Relaxed structures from a DFT study of these cases:
- an N vacancy with added F near the interface of Al2O3 on Al0.25Ga0.75N(0001)
- an N vacancy near the interface of Al2O3 on Al0.25Ga0.75N(0001)

They can include metastable forms and reference structures, such as a clean host or a free molecule. Learned potentials proposed many of the starting structures, and made any amorphous part.

A periodic cell (Al71FGa56H4N74O79, charge +1, net moment 1 μB), relaxed in r2SCAN:
285
Lattice="11.4785 0 0 -0.4415 11.47 0 -0.3357 -0.4538 23.5157" pbc="T T T"
N 3.499 0.878 0.012
N 5.586 3.173 0.031
N 8.73 2.393 0.147
N 2.534 3.993 0.12
N 10.952 4.789 0.111
N 7.848 5.489 0.065
N 0.803 10.081 0.054
N 0.362 1.676 0.195
N 4.718 6.282 0.199
N 6.928 8.584 0.181
N 3.956 9.317 0.244
N 6.549 0.153 0.301
N 1.739 7.072 0.274
N 10.044 7.836 0.326
N 9.122 10.914 0.325
Al 5.192 1.45 0.7
Ga 2.189 2.171 0.707
Ga 10.48 3.002 0.74
Ga 7.356 3.714 0.677
Ga 2.57 10.605 0.733
Ga 4.33 4.457 0.754
Ga 1.222 5.247 0.795
Ga 9.574 5.994 0.804
Ga 6.545 6.756 0.772
Al 3.492 7.563 0.834
Ga 0.358 8.343 0.843
Al 5.673 9.827 0.845
Ga 10.962 11.33 0.794
Al 8.293 0.713 0.87
Ga 8.672 9.086 0.893
N 5.197 1.383 2.645
N 2.165 2.154 2.7
N 10.522 2.962 2.704
N 7.405 3.718 2.684
N 4.321 4.479 2.722
N 6.527 6.789 2.733
N 3.402 7.543 2.725
N 5.668 9.882 2.735
N 2.557 10.64 2.694
N 10.956 11.365 2.745
N 8.253 0.675 2.752
N 1.242 5.293 2.757
N 9.616 6.005 2.763
N 0.398 8.297 2.789
N 8.731 9.084 2.814
Al 6.519 0.17 3.32
Al 3.475 0.898 3.263
Ga 0.367 1.689 3.33
Ga 8.739 2.467 3.344
Ga 5.646 3.183 3.3
Ga 2.554 3.972 3.315
Ga 7.836 5.494 3.349
Ga 4.758 6.272 3.341
Ga 3.879 9.346 3.325
Ga 10.951 4.74 3.375
Al 1.687 7.037 3.365
Ga 10.073 7.798 3.373
Ga 6.958 8.569 3.393
Ga 0.814 10.105 3.379
Ga 9.172 10.883 3.384
N 6.548 0.16 5.225
N 3.479 0.825 5.172
N 0.34 1.721 5.326
N 8.794 2.469 5.31
N 5.649 3.204 5.269
N 2.547 3.956 5.302
N 10.93 4.699 5.345
N 7.815 5.537 5.308
N 4.799 6.295 5.308
N 1.668 7.025 5.27
N 10.04 7.832 5.329
N 6.998 8.551 5.35
N 3.856 9.357 5.282
N 0.833 10.123 5.334
N 9.192 10.835 5.346
Ga 2.183 2.116 5.762
Ga 8.301 0.672 5.915
Ga 5.215 1.413 5.866
Al 10.507 2.957 5.949
Ga 7.42 3.729 5.905
Ga 4.325 4.492 5.879
Ga 1.218 5.25 5.942
Ga 9.605 6.024 5.915
Al 6.534 6.797 5.898
Ga 3.435 7.562 5.904
Ga 0.348 8.322 5.926
Al 8.741 9.08 5.919
Ga 5.644 9.854 5.897
Al 2.569 10.593 5.889
Ga -0.074 -0.085 5.957
N 5.21 1.438 7.822
N 4.24 4.486 7.831
N 6.529 6.806 7.79
N 8.753 9.099 7.82
N 2.574 10.555 7.797
N -0.048 -0.017 7.93
N 8.295 0.706 7.882
N 10.436 2.926 7.867
N 7.408 3.711 7.864
N 1.221 5.284 7.927
N 9.604 6.023 7.862
N 3.431 7.61 7.862
N 0.333 8.345 7.879
N 5.589 9.869 7.851
F 1.625 2.619 8.297
Ga 3.501 0.823 8.446
Ga 5.612 3.237 8.441
Ga 4.766 6.308 8.417
Ga 6.964 8.614 8.438
Ga 6.53 0.171 8.501
Al 8.694 2.463 8.467
Ga 10.879 4.742 8.522
Ga 7.831 5.528 8.47
Ga 1.662 7.104 8.51
Ga 10.052 7.799 8.51
Al 3.874 9.348 8.466
Ga 0.805 10.109 8.544
Ga 9.182 10.87 8.503
Al 2.566 4.178 8.569
Al 0.096 1.681 8.665
N 4.76 6.287 10.335
N 3.34 0.914 10.413
N 8.758 2.471 10.352
N 5.588 3.282 10.372
N 2.646 4.018 10.426
N 7.802 5.543 10.419
N 6.93 8.704 10.371
N 3.848 9.424 10.359
N 9.202 10.887 10.448
N 6.445 0.211 10.457
N 0.256 1.686 10.549
N 10.862 4.704 10.491
N 1.683 7.05 10.483
N 10.055 7.767 10.457
N 0.837 10.06 10.502
Ga 7.389 3.725 10.927
Ga 1.207 5.235 10.925
Ga 5.109 1.525 11.019
Al 4.388 4.579 11.015
Ga 6.497 6.874 10.966
Ga 3.487 7.609 10.983
Ga 8.736 9.109 11.012
Al 5.588 9.913 10.995
Ga 8.263 0.687 11.075
Ga 2.063 2.246 11.074
Al 10.419 2.953 11.093
Al 2.542 10.611 11.097
Ga -0.083 -0.194 11.22
Ga 9.524 6.023 11.189
Ga 0.328 8.271 11.161
H 8.293 0.67 12.607
O 1.162 5.004 12.738
O 6.596 7.354 12.728
O 5.331 9.917 12.731
O 4.711 2.03 12.831
O 7.323 3.364 12.751
O 4.748 4.776 12.764
O 3.872 7.488 12.779
O 9.065 8.959 12.829
O 10.383 2.994 12.899
O 2.589 10.809 12.884
O 1.857 2.434 12.982
O 8.997 6.107 13.015
O -0.251 10.717 13.002
O 0.231 7.876 13.053
Al 5.681 3.383 13.637
Al 8.153 7.647 13.569
Al 0.495 3.585 13.692
Al 5.323 8.306 13.706
Al 8.732 2.856 13.779
Al 3.991 6.048 13.811
Al 0.836 6.383 13.81
Al 4.158 10.751 13.834
Al 3.303 2.168 13.988
Al 10.568 9.181 13.972
Al 1.137 11.156 14.196
O 8.687 1.273 14.623
O -0.364 5.337 14.599
O 2.411 6.176 14.662
O 5.544 0.416 14.813
O 4.148 3.527 14.842
Al 9.334 5.703 14.811
O 6.968 8.568 14.76
O 5.105 6.788 14.921
O 4.237 9.318 14.865
O 3.097 0.679 14.985
O 9.613 7.602 14.988
O 0.439 0.806 15.061
O 6.702 2.912 15.081
O 9.027 3.954 15.074
O 0.751 9.646 15.123
O 9.474 10.194 15.128
Al 10.167 0.448 15.266
Al 7.047 1.083 15.445
O 0.877 3.355 15.412
O 7.524 5.855 15.524
Al 8.001 9.55 15.858
Al 6.514 7.239 16.019
Al 7.497 4.142 16.192
Al -0.111 4.745 16.343
Al 4.514 0.759 16.36
Al 2.36 6.36 16.432
O 7.262 11.016 16.42
Al 0.556 1.931 16.562
Al 4.344 3.865 16.588
Al 4.033 9.037 16.558
O 2.521 8.108 16.738
O 10.309 1.288 16.785
O 9.749 5.695 16.82
Al 0.994 9.117 16.779
O 0.734 6.164 16.863
Al 9.655 7.477 16.918
O 6.149 1.35 17.042
O 7.991 8.168 16.983
O 3.807 2.268 17.127
O 5.927 4.424 17.224
O 5.314 7.954 17.224
O 3.263 5.115 17.292
O 10.809 8.786 17.303
O 3.955 10.668 17.299
O -0.204 3.415 17.556
O 8.486 3.707 17.675
Al 7.156 0.301 17.945
O 1.512 1.324 17.997
Al 9.607 2.389 17.959
O 1.574 9.81 18.365
Al 9.078 5.251 18.563
O 8.484 1.114 18.66
Al 3.265 2.233 18.811
O 9.728 7.12 18.867
Al 5.07 7.581 18.945
Al 5.889 4.545 19.05
Al 10.276 9.21 18.98
Al 1.52 -0.084 19.104
O 5.899 10.709 19.094
O 2.105 3.591 19.214
Al 2.924 5.22 19.246
O 8.679 10.023 19.205
Al 4.084 10.571 19.217
O -0.632 10.922 19.186
Al 0.278 3.361 19.34
O 4.648 5.917 19.304
O 3.746 8.73 19.267
O 1.686 6.561 19.351
O 3.399 0.527 19.474
O 10.557 2.062 19.485
O 4.789 3.187 19.522
O 10.643 4.843 19.502
Al 1.949 8.365 19.523
Al 9.846 0.391 19.564
O 7.525 5.127 19.573
Al -0.178 6.575 19.696
Al 7.106 9.603 19.72
O 6.502 8.006 19.801
O 0.123 8.43 19.952
O 1.582 -0.348 21.022
O 6.711 1.981 21.214
O 0.544 3.518 21.222
O 3.038 5.038 21.175
O 3.986 10.527 21.191
O 9.294 0.521 21.292
O 2.05 8.58 21.344
O 3.405 2.201 21.429
Al 5.226 2.844 21.405
O 5.792 4.668 21.416
Al 3.184 0.373 21.54
O 8.93 3.761 21.468
Al 7.588 5.04 21.505
O 10.824 6.286 21.462
O 7.23 9.671 21.494
O 8.02 6.834 21.603
O 4.827 7.549 21.591
O 10.017 9.188 21.614
Al 0.472 9.509 21.618
Al 2.238 3.551 21.748
Al 10.589 4.461 21.704
Al 6.627 7.984 21.746
Al 8.332 2.03 21.761
Al 4.469 5.805 21.844
Al 3.674 8.913 21.891
Al 9.629 7.452 22.013
Al 8.745 10.387 22.02
H 0.019 1.2 22.689
H 6.249 -0.325 22.791
H 1.366 6.64 22.768

A periodic cell (Al71FGa56H4N74O79), relaxed in r2SCAN:
285
Lattice="11.4785 0 0 -0.4415 11.47 0 -0.3357 -0.4538 23.5157" pbc="T T T"
N 3.505 0.873 0.005
N 5.59 3.171 0.025
N 8.739 2.39 0.148
N 2.539 3.988 0.117
N 10.962 4.782 0.121
N 7.856 5.485 0.062
N 0.806 10.077 0.052
N 0.369 1.672 0.193
N 4.723 6.276 0.2
N 6.935 8.579 0.177
N 3.963 9.311 0.24
N 6.556 0.149 0.295
N 1.745 7.064 0.277
N 10.05 7.831 0.324
N 9.13 10.91 0.324
Al 5.197 1.445 0.702
Ga 2.194 2.166 0.717
Ga 7.362 3.709 0.682
Ga 2.575 10.603 0.735
Ga 10.492 2.992 0.758
Ga 4.33 4.449 0.765
Ga 1.234 5.237 0.815
Ga 9.582 5.988 0.811
Ga 6.55 6.751 0.776
Al 3.497 7.558 0.837
Ga 0.365 8.338 0.846
Al 5.679 9.823 0.844
Ga 10.97 11.332 0.807
Al 8.3 0.708 0.872
Ga 8.679 9.082 0.897
N 5.206 1.379 2.635
N 8.263 0.67 2.749
N 2.176 2.144 2.689
N 10.539 2.95 2.716
N 7.414 3.713 2.681
N 4.321 4.47 2.726
N 6.532 6.783 2.732
N 3.408 7.536 2.723
N 5.676 9.876 2.729
N 2.563 10.634 2.686
N 1.255 5.279 2.77
N 9.625 5.998 2.766
N 0.405 8.289 2.788
N 8.739 9.081 2.814
N 10.967 11.368 2.752
Al 6.526 0.166 3.319
Al 3.48 0.895 3.28
Ga 8.751 2.461 3.35
Ga 5.652 3.177 3.304
Ga 4.761 6.263 3.348
Ga 3.884 9.341 3.325
Ga 0.403 1.688 3.384
Ga 2.559 3.939 3.364
Ga 10.962 4.73 3.388
Ga 7.843 5.489 3.354
Al 1.695 7.026 3.372
Ga 10.081 7.793 3.379
Ga 6.964 8.565 3.396
Ga 0.821 10.102 3.383
Ga 9.184 10.883 3.392
N 3.504 0.803 5.15
N 6.566 0.151 5.216
N 8.802 2.464 5.309
N 5.658 3.203 5.264
N 2.552 3.919 5.328
N 7.822 5.534 5.309
N 4.805 6.288 5.309
N 1.674 7.018 5.271
N 10.046 7.827 5.331
N 7.006 8.545 5.348
N 3.866 9.342 5.274
N 0.837 10.116 5.33
N 9.202 10.831 5.349
N 0.38 1.723 5.359
N 10.937 4.693 5.353
Ga 8.308 0.668 5.92
Ga 5.223 1.401 5.856
Ga 7.424 3.723 5.906
Ga 4.319 4.482 5.885
Ga 1.237 5.232 5.947
Ga 9.614 6.017 5.92
Al 6.538 6.793 5.9
Ga 3.441 7.557 5.909
Ga 0.356 8.32 5.928
Al 8.748 9.078 5.921
Ga 5.648 9.851 5.894
Al 2.582 10.588 5.879
Ga -0.06 -0.074 5.965
Ga 2.255 2.058 6.03
Al 10.523 2.942 5.956
N 5.218 1.438 7.807
N 4.241 4.503 7.838
N 6.53 6.809 7.791
N 8.749 9.097 7.821
N 5.59 9.868 7.844
N 2.575 10.559 7.779
N -0.064 -0.017 7.939
N 8.287 0.702 7.884
N 10.398 2.928 7.867
N 7.398 3.718 7.863
N 1.222 5.312 7.928
N 9.604 6.026 7.866
N 3.435 7.623 7.866
N 0.329 8.356 7.88
Ga 3.354 0.975 8.242
Ga 5.6 3.23 8.427
Ga 4.764 6.317 8.418
Ga 6.958 8.618 8.433
Ga 6.502 0.18 8.488
Al 8.672 2.463 8.463
F 1.426 2.792 8.529
Ga 10.882 4.738 8.514
Ga 7.829 5.529 8.468
Ga 1.663 7.12 8.505
Ga 10.053 7.803 8.509
Al 3.864 9.381 8.456
Ga 0.818 10.126 8.53
Ga 9.172 10.869 8.503
Al 2.564 4.187 8.578
Al 0.05 1.678 8.688
N 3.304 0.944 10.344
N 4.758 6.302 10.339
N 6.428 0.218 10.449
N 8.743 2.475 10.353
N 5.58 3.292 10.364
N 2.656 4.046 10.449
N 7.797 5.547 10.42
N 6.922 8.71 10.37
N 3.84 9.438 10.353
N 10.859 4.703 10.49
N 1.678 7.062 10.485
N 10.051 7.771 10.459
N 0.826 10.07 10.497
N 9.184 10.887 10.451
N 0.219 1.671 10.582
Ga 7.376 3.727 10.919
Ga 1.206 5.243 10.922
Ga 5.063 1.528 10.96
Ga 2.049 2.252 11.048
Al 4.388 4.592 11.015
Ga 6.494 6.882 10.961
Ga 3.482 7.628 10.975
Ga 8.727 9.111 11.006
Al 5.576 9.924 10.983
Ga 8.241 0.691 11.069
Al 10.403 2.954 11.097
Al 2.535 10.654 11.051
Ga -0.098 -0.193 11.219
Ga 9.523 6.024 11.181
Ga 0.327 8.285 11.152
H 8.276 0.681 12.602
O 1.141 5.006 12.739
O 6.588 7.356 12.728
O 5.329 9.92 12.724
O 4.706 2.027 12.81
O 7.32 3.375 12.75
O 4.749 4.782 12.77
O 3.864 7.497 12.777
O 9.056 8.964 12.828
O 10.373 3.004 12.906
O 2.586 10.834 12.856
O 1.851 2.436 12.979
O 8.992 6.113 13.016
O -0.26 10.712 13.005
O 0.223 7.882 13.055
Al 5.676 3.376 13.623
Al 8.145 7.651 13.562
Al 0.499 3.573 13.68
Al 5.315 8.315 13.696
Al 8.725 2.863 13.776
Al 3.986 6.057 13.804
Al 0.826 6.387 13.803
Al 4.151 10.762 13.813
Al 3.305 2.16 13.964
Al 10.562 9.185 13.961
Al 1.136 11.158 14.18
O 8.687 1.28 14.624
O -0.373 5.362 14.614
O 2.404 6.178 14.658
O 5.543 0.417 14.806
O 4.146 3.511 14.838
Al 9.327 5.711 14.806
O 6.961 8.573 14.759
O 5.094 6.798 14.921
O 4.225 9.329 14.854
O 3.099 0.677 14.976
O 9.599 7.609 14.992
O 0.44 0.811 15.053
O 6.699 2.912 15.075
O 9.022 3.962 15.074
O 0.758 9.655 15.124
O 9.475 10.197 15.127
Al 10.169 0.451 15.256
Al 7.044 1.084 15.438
O 0.861 3.361 15.407
O 7.516 5.858 15.529
Al 8.001 9.551 15.852
Al 6.507 7.245 16.013
Al 7.493 4.142 16.189
Al 4.51 0.758 16.349
Al -0.119 4.747 16.34
Al 2.355 6.355 16.429
O 7.259 11.015 16.414
Al 4.028 9.037 16.545
Al 0.554 1.931 16.555
Al 4.343 3.857 16.58
O 2.517 8.104 16.734
O 10.31 1.283 16.781
O 9.742 5.701 16.827
Al 0.994 9.121 16.777
O 0.738 6.149 16.885
Al 9.648 7.482 16.917
O 6.147 1.348 17.037
O 7.985 8.175 16.985
O 3.806 2.264 17.128
O 5.925 4.415 17.224
O 5.31 7.959 17.22
O 3.267 5.112 17.284
O 10.811 8.785 17.302
O 3.953 10.666 17.293
O -0.208 3.411 17.552
O 8.486 3.704 17.672
Al 7.156 0.299 17.938
O 1.507 1.319 17.991
Al 9.609 2.386 17.954
O 1.576 9.809 18.364
Al 9.079 5.25 18.561
O 8.485 1.11 18.654
Al 3.272 2.233 18.815
O 9.728 7.13 18.873
Al 5.07 7.58 18.94
Al 5.891 4.541 19.049
Al 10.274 9.201 18.983
Al 1.52 -0.085 19.102
O 5.899 10.708 19.089
O 2.107 3.589 19.205
Al 2.928 5.218 19.242
O 8.679 10.022 19.2
Al 4.083 10.568 19.212
O -0.632 10.917 19.186
Al 0.277 3.363 19.335
O 4.651 5.915 19.294
O 3.746 8.728 19.264
O 1.693 6.559 19.356
O 3.4 0.525 19.468
O 10.557 2.06 19.482
O 4.793 3.183 19.523
O 10.646 4.846 19.488
Al 1.951 8.364 19.523
Al 9.846 0.387 19.56
O 7.528 5.124 19.57
Al -0.175 6.572 19.692
Al 7.107 9.602 19.717
O 6.502 8.005 19.796
O 0.129 8.426 19.951
O 1.585 -0.351 21.018
O 6.722 1.988 21.212
O 0.549 3.522 21.216
O 3.046 5.032 21.17
O 3.988 10.523 21.184
O 9.296 0.517 21.288
O 2.054 8.58 21.343
O 3.407 2.198 21.422
Al 5.232 2.843 21.415
O 5.796 4.669 21.412
Al 3.186 0.369 21.544
O 8.94 3.761 21.468
Al 7.594 5.037 21.509
O 10.827 6.279 21.459
O 7.235 9.668 21.49
O 8.025 6.831 21.597
O 4.83 7.544 21.587
O 10.019 9.183 21.607
Al 0.476 9.507 21.621
Al 10.598 4.457 21.722
Al 6.631 7.98 21.746
Al 8.341 2.03 21.766
Al 2.241 3.548 21.752
Al 4.472 5.801 21.849
Al 3.679 8.91 21.892
Al 9.633 7.447 22.013
Al 8.75 10.383 22.021
H 0.022 1.196 22.686
H 6.258 -0.33 22.786
H 1.369 6.624 22.771

A periodic cell (Al71FGa56H4N74O79, charge +2), relaxed in r2SCAN:
285
Lattice="11.4785 0 0 -0.4415 11.47 0 -0.3357 -0.4538 23.5157" pbc="T T T"
N 3.489 0.886 0.028
N 5.58 3.177 0.042
N 8.718 2.398 0.146
N 2.528 3.998 0.131
N 10.941 4.798 0.102
N 7.839 5.495 0.069
N 0.799 10.087 0.058
N 0.356 1.683 0.209
N 4.712 6.29 0.198
N 6.919 8.592 0.186
N 6.537 0.16 0.311
N 1.733 7.083 0.272
N 10.037 7.844 0.329
N 3.947 9.325 0.251
N 9.111 10.92 0.328
Al 5.183 1.457 0.705
Ga 2.184 2.178 0.709
Ga 10.464 3.015 0.722
Ga 7.348 3.72 0.672
Ga 4.33 4.467 0.744
Ga 2.562 10.611 0.737
Ga 1.208 5.261 0.776
Ga 9.565 6.002 0.796
Ga 6.538 6.764 0.769
Al 3.486 7.571 0.832
Ga 0.35 8.35 0.839
Al 5.664 9.834 0.849
Ga 10.951 11.329 0.783
Al 8.283 0.719 0.869
Ga 8.662 9.091 0.891
N 5.183 1.39 2.662
N 2.149 2.168 2.743
N 10.499 2.978 2.691
N 7.394 3.727 2.687
N 4.323 4.494 2.718
N 1.225 5.314 2.744
N 6.521 6.798 2.734
N 3.394 7.554 2.729
N 5.657 9.89 2.744
N 2.548 10.652 2.711
N 10.941 11.36 2.74
N 8.241 0.682 2.758
N 9.607 6.014 2.761
N 0.388 8.308 2.79
N 8.72 9.089 2.815
Al 6.508 0.177 3.325
Al 3.471 0.9 3.266
Ga 0.314 1.687 3.281
Ga 8.723 2.477 3.34
Ga 5.64 3.192 3.299
Ga 2.553 4.022 3.271
Ga 7.828 5.503 3.344
Ga 4.756 6.288 3.336
Ga 3.871 9.353 3.329
Ga 10.939 4.751 3.363
Al 1.676 7.051 3.36
Ga 10.063 7.805 3.368
Ga 6.949 8.576 3.392
Ga 0.804 10.109 3.379
Ga 9.156 10.884 3.378
N 6.523 0.174 5.238
N 3.429 0.872 5.227
N 0.296 1.717 5.301
N 8.784 2.475 5.312
N 5.642 3.209 5.274
N 2.546 4 5.281
N 10.924 4.703 5.336
N 7.809 5.542 5.308
N 4.794 6.308 5.306
N 1.661 7.033 5.268
N 10.033 7.836 5.329
N 3.84 9.38 5.295
N 0.826 10.128 5.34
N 9.177 10.839 5.344
N 6.988 8.56 5.353
Ga 2.105 2.188 5.468
Ga 11.389 -0.096 5.949
Ga 8.29 0.679 5.91
Ga 5.196 1.43 5.877
Al 10.494 2.968 5.94
Ga 7.417 3.736 5.905
Ga 4.334 4.508 5.871
Ga 1.202 5.266 5.935
Ga 9.599 6.028 5.91
Al 6.531 6.805 5.898
Ga 3.427 7.571 5.898
Ga 0.339 8.324 5.924
Al 8.733 9.082 5.918
Ga 5.636 9.86 5.901
Al 2.55 10.611 5.903
N 5.164 1.448 7.841
N 4.256 4.474 7.821
N 6.532 6.804 7.79
N 8.756 9.098 7.82
N 2.566 10.59 7.818
N -0.035 -0.033 7.919
N 8.297 0.708 7.879
N 10.492 2.911 7.862
N 7.426 3.701 7.866
N 1.235 5.229 7.919
N 9.613 6.012 7.859
N 3.426 7.602 7.857
N 0.343 8.324 7.88
N 5.583 9.874 7.858
F 1.91 2.368 8.092
Ga 4.77 6.303 8.415
Ga 6.967 8.612 8.441
Ga 6.545 0.171 8.506
Al 8.724 2.457 8.469
Ga 5.632 3.242 8.456
Al 2.591 4.129 8.54
Ga 10.887 4.735 8.526
Ga 7.837 5.526 8.472
Ga 1.667 7.072 8.512
Ga 10.052 7.791 8.511
Al 3.874 9.326 8.47
Ga 9.188 10.867 8.503
Ga 3.637 0.689 8.634
Al 0.157 1.659 8.635
Ga 0.796 10.085 8.559
N 4.764 6.275 10.329
N 8.776 2.465 10.35
N 5.6 3.271 10.381
N 2.648 3.981 10.395
N 7.809 5.537 10.418
N 6.935 8.7 10.371
N 3.85 9.414 10.361
N 9.216 10.883 10.445
N 6.453 0.207 10.461
N 3.366 0.888 10.496
N 0.295 1.688 10.513
N 10.87 4.699 10.487
N 1.69 7.031 10.477
N 10.059 7.759 10.454
N 0.846 10.044 10.51
Ga 7.407 3.722 10.934
Ga 1.217 5.216 10.919
Al 4.393 4.567 11.011
Ga 6.502 6.866 10.971
Ga 3.493 7.592 10.987
Ga 8.742 9.103 11.017
Al 5.595 9.904 11.003
Ga 8.281 0.682 11.079
Ga 5.149 1.527 11.079
Ga 2.075 2.238 11.102
Al 10.44 2.945 11.084
Al 2.543 10.569 11.148
Ga -0.072 -0.205 11.223
Ga 9.53 6.018 11.195
Ga 0.33 8.249 11.166
H 8.299 0.658 12.609
O 1.183 4.998 12.731
O 6.603 7.352 12.726
O 5.328 9.915 12.734
O 7.329 3.352 12.752
O 4.75 4.77 12.755
O 3.878 7.48 12.779
O 9.074 8.952 12.828
O 4.718 2.035 12.856
O 10.397 2.981 12.888
O 2.589 10.78 12.918
O 1.865 2.433 12.989
O 9.003 6.1 13.014
O -0.243 10.719 13.001
O 0.24 7.867 13.05
Al 8.161 7.642 13.575
Al 5.689 3.392 13.652
Al 0.492 3.595 13.702
Al 5.33 8.297 13.714
Al 8.743 2.848 13.778
Al 3.997 6.038 13.815
Al 0.848 6.377 13.811
Al 4.165 10.74 13.856
Al 3.303 2.178 14.015
Al 10.573 9.175 13.983
Al 1.138 11.152 14.212
O 8.689 1.267 14.62
O -0.354 5.316 14.584
O 2.419 6.174 14.663
O 5.548 0.414 14.822
O 4.151 3.55 14.847
Al 9.342 5.696 14.813
O 6.973 8.564 14.761
O 5.115 6.778 14.919
O 4.249 9.307 14.877
O 3.099 0.683 14.995
O 9.626 7.595 14.984
O 0.44 0.8 15.07
O 6.704 2.914 15.087
O 9.035 3.947 15.072
O 0.745 9.636 15.124
O 9.474 10.19 15.129
Al 10.166 0.444 15.275
O 0.889 3.35 15.416
Al 7.051 1.082 15.452
O 7.532 5.853 15.517
Al 8.001 9.55 15.863
Al 6.52 7.233 16.024
Al 7.502 4.143 16.195
Al -0.104 4.745 16.345
Al 4.52 0.761 16.37
Al 2.365 6.365 16.434
O 7.266 11.017 16.427
Al 0.557 1.931 16.568
Al 4.347 3.874 16.596
Al 4.039 9.037 16.572
O 2.525 8.111 16.742
O 10.309 1.294 16.788
O 9.756 5.689 16.812
O 0.733 6.177 16.842
Al 0.993 9.111 16.783
Al 9.661 7.472 16.919
O 6.153 1.353 17.048
O 7.996 8.161 16.981
O 3.81 2.274 17.125
O 5.93 4.435 17.227
O 5.317 7.948 17.229
O 3.261 5.12 17.3
O 10.807 8.787 17.305
O 3.956 10.67 17.306
O -0.198 3.419 17.56
O 8.488 3.712 17.678
Al 7.158 0.303 17.953
O 1.519 1.33 18.002
Al 9.607 2.392 17.964
O 1.571 9.811 18.367
Al 9.078 5.253 18.567
O 8.484 1.118 18.666
Al 3.254 2.233 18.804
O 9.728 7.108 18.862
Al 5.068 7.582 18.951
Al 10.277 9.221 18.977
Al 1.521 -0.082 19.107
Al 5.886 4.549 19.052
O 5.898 10.712 19.1
O 2.103 3.593 19.223
O 8.679 10.025 19.212
Al 4.085 10.575 19.224
O -0.632 10.93 19.184
Al 0.279 3.361 19.345
Al 2.92 5.224 19.251
O 4.643 5.92 19.317
O 1.679 6.564 19.35
O 3.744 8.734 19.272
O 3.397 0.531 19.481
O 10.558 2.065 19.488
O 4.782 3.191 19.522
O 10.639 4.839 19.518
Al 1.945 8.368 19.524
Al 9.846 0.396 19.569
O 7.521 5.131 19.575
Al -0.183 6.579 19.701
Al 7.105 9.605 19.724
O 6.5 8.009 19.807
O 0.116 8.435 19.954
O 1.578 -0.344 21.027
O 6.699 1.976 21.218
O 0.54 3.516 21.23
O 3.029 5.043 21.182
O 3.982 10.533 21.202
O 9.292 0.527 21.297
O 2.044 8.582 21.348
O 3.402 2.205 21.441
Al 5.217 2.847 21.393
O 5.786 4.668 21.421
Al 3.179 0.378 21.54
O 8.918 3.762 21.469
Al 7.581 5.045 21.503
O 10.819 6.294 21.465
O 7.224 9.676 21.499
O 8.014 6.838 21.609
O 4.821 7.556 21.598
O 10.014 9.195 21.624
Al 0.467 9.513 21.617
Al 2.232 3.553 21.75
Al 10.58 4.466 21.686
Al 6.621 7.989 21.748
Al 8.321 2.032 21.756
Al 4.464 5.811 21.838
Al 3.668 8.918 21.894
Al 9.623 7.459 22.013
Al 8.738 10.392 22.02
H 0.024 1.209 22.701
H 6.234 -0.316 22.8
H 1.363 6.658 22.766
